Computed values

K₃Tb₂TmSe₆ (space group C2/m) was studied in r2SCAN+rVV10 shifted to the HSE06 gap (remark: 4f levels left out), where its absorption threshold for vertical transitions at α = 1 μm⁻¹ equals 3.53 eV, its theoretical optical absorption onset relative to E$_{g}$ equals 0.83 eV, its absorption threshold for vertical transitions at α = 10 μm⁻¹ equals 3.64 eV, its absorption coefficient at 589 nm from direct transitions equals 0.00 per μm and its limiting efficiency of a 0.5-micrometre-thick solar cell based on the direct absorption spectrum equals 0.9 %.
Within r2SCAN+rVV10 shifted to the HSE06 gap, C$_{12}$H$_{15}$ClN$_{2}$OS (space group P-1, no. 2) is found to have an absorption threshold for vertical transitions at α = 1 μm⁻¹ of 4.92 eV, a theoretical optical absorption onset relative to E$_{g}$ of 0.01 eV, an absorption threshold for vertical transitions at α = 10 μm⁻¹ of 4.94 eV, an absorption coefficient at 589 nm from direct transitions of 0.00 per μm and a limiting efficiency of a 0.5-micrometre-thick solar cell based on the direct absorption spectrum of 0.0 %.
Li$_{2}$Al$_{2}$SeS$_{3}$ (space group C2, no. 5) was studied in r2SCAN shifted to the HSE06 gap, where its absorption threshold for vertical transitions at α = 1 μm⁻¹ equals 4.91 eV, its theoretical optical absorption onset relative to E$_{g}$ equals 0.55 eV, its absorption threshold for vertical transitions at α = 10 μm⁻¹ equals 5.42 eV, its absorption coefficient at 589 nm from direct transitions equals 0.00 per μm and its limiting efficiency of a 0.5-micrometre-thick solar cell based on the direct absorption spectrum equals 0.0 %.
KTlMgF$_{4}$ (space group I4mm, no. 107) was studied in r2SCAN shifted to the HSE06 gap, where its absorption threshold for vertical transitions at α = 1 μm⁻¹ equals 5.13 eV, its theoretical optical absorption onset relative to E$_{g}$ equals 0.00 eV, its absorption threshold for vertical transitions at α = 10 μm⁻¹ equals 5.14 eV, its absorption coefficient at 589 nm from direct transitions equals 0.00 per μm and its limiting efficiency of a 0.5-micrometre-thick solar cell based on the direct absorption spectrum equals 0.0 %.
Cs$_{4}$Pm$_{3}$HoS$_{8}$ (space group R-3m, no. 166) was studied in r2SCAN+rVV10 shifted to the HSE06 gap (remark: 4f levels left out), where its absorption threshold for vertical transitions at α = 1 μm⁻¹ equals 3.40 eV, its theoretical optical absorption onset relative to E$_{g}$ equals 0.43 eV, its absorption threshold for vertical transitions at α = 10 μm⁻¹ equals 3.59 eV, its absorption coefficient at 589 nm from direct transitions equals 0.00 per μm and its limiting efficiency of a 0.5-micrometre-thick solar cell based on the direct absorption spectrum equals 1.6 %.
Bi$_{3}$FeCr$_{2}$O$_{12}$ (space group C2/c, no. 15) was studied in r2SCAN+U shifted to the HSE06 gap, where its absorption threshold for vertical transitions at α = 1 μm⁻¹ equals 2.84 eV, its theoretical optical absorption onset relative to E$_{g}$ equals 0.01 eV, its absorption threshold for vertical transitions at α = 10 μm⁻¹ equals 2.92 eV, its absorption coefficient at 589 nm from direct transitions equals 0.00 per μm and its limiting efficiency of a 0.5-micrometre-thick solar cell based on the direct absorption spectrum equals 6.4 %.
Within r2SCAN+rVV10 shifted to the HSE06 gap, C$_{8}$H$_{8}$N$_{2}$OS (space group P-1, no. 2) is found to have an absorption threshold for vertical transitions at α = 1 μm⁻¹ of 3.76 eV, a theoretical optical absorption onset relative to E$_{g}$ of 0.06 eV, an absorption threshold for vertical transitions at α = 10 μm⁻¹ of 3.98 eV, an absorption coefficient at 589 nm from direct transitions of 0.00 per μm and a limiting efficiency of a 0.5-micrometre-thick solar cell based on the direct absorption spectrum of 0.4 %.
C$_{13}$H$_{16}$AgClN$_{2}$ (space group P-1, no. 2) was studied in r2SCAN+rVV10 shifted to the HSE06 gap, where its absorption threshold for vertical transitions at α = 1 μm⁻¹ equals 4.67 eV, its theoretical optical absorption onset relative to E$_{g}$ equals 0.05 eV, its absorption threshold for vertical transitions at α = 10 μm⁻¹ equals 5.07 eV, its absorption coefficient at 589 nm from direct transitions equals 0.00 per μm and its limiting efficiency of a 0.5-micrometre-thick solar cell based on the direct absorption spectrum equals 0.0 %.